Computed values

Task: estimate the DFT-r2SCAN result for monoclinic zinc tungstate.
Answer: density 7.90 g/cc, E_compound − E_competing phases -55 meV/atom and atomization energy per atom 5.59 eV per atom
Experiment gives ZnWO4 (P2/c) a density of 7.87 g/cm³.